La3Au8Al3 (P-1), neutral Au-on-Al antisite (8-fold site), 28-atom cell, from the pure elements by HSE06 (remark: doubtful: it includes the strain energy of another functional's geometry) => defect formation enthalpy ΔHf 1.0 eV
Ga4Al3P7 (#44), neutral P vacancy (site 1 of 4), vs. pure elements, 28 atoms/cell by mBEEF (remark: doubtful: it includes the strain energy of another functional's geometry) => defect formation enthalpy ΔHf 4.4 eV
rubidium tellurate (Rb2TeO4) (#139), neutral interstitial Ar, vs. pure elements, 35 atoms/cell by MACE-MPA-0 (machine-learned potential) => defect formation enthalpy ΔHf 1.4 eV
Nb2MoCN2 (#156), neutral antisite N on the C sublattice, vs. pure elements, 24 atoms/cell by PBEsol => defect formation enthalpy ΔHf -1.3 eV
PtPdAgGa (#99), neutral Ga vacancy, vs. pure elements, 32 atoms/cell by PBEsol (remark: doubtful) => defect formation enthalpy ΔHf 1.9 eV
La5Pb3Sb (#193), neutral Sb vacancy, vs. pure elements, 36 atoms/cell by r²SCAN => defect formation enthalpy ΔHf 2.2 eV
tantalum tetrachloride (TaCl4) (#12), neutral Cl vacancy (site 2 of 3), supercell of 40 atoms, under chlorine-rich conditions by rVV10 => defect formation enthalpy ΔHf 3.4 eV
HfSn2SiO8 (#71), neutral O vacancy (next to 1 Si and 2 Sn), vs. pure elements, 24 atoms/cell by PBEsol => defect formation enthalpy ΔHf 3.6 eV
Ge4Bi3InTe10 (#6), neutral Bi vacancy (site 3 of 3), vs. pure elements, 36 atoms/cell by r²SCAN (remark: doubtful: it includes the strain energy of another functional's geometry) => defect formation enthalpy ΔHf 0.6 eV
AgSnBi (R-3m), neutral Sn vacancy, 24-atom cell, from the pure elements by HSE06 (remark: doubtful: it includes the strain energy of another functional's geometry) => defect formation enthalpy ΔHf 1.4 eV
InGa5Sb6 (R3), neutral Ga interstitial, 24-atom cell, from the pure elements by PET-OMat-S (machine-learned potential) => defect formation enthalpy ΔHf 0.9 eV
NaRhSe2 (R-3m), neutral Rh-on-Se antisite, 28-atom cell, from the pure elements by AM05 (remark: doubtful: it includes the strain energy of another functional's geometry) => defect formation enthalpy ΔHf 3.4 eV